ZrSi2O6 (P-31m, no. 162) by DFT-PBEsol => bulk modulus 257 GPa
PdSnSb (F-43m, no. 216) by N12 => bulk modulus 92 GPa
AgHg2Ga (R3m) by DFT-PBEsol => bulk modulus 68 GPa
Mg3Y3AuSi2 (P-62m, no. 189) by PET-OMat-S (machine-learned potential) => bulk modulus 74 GPa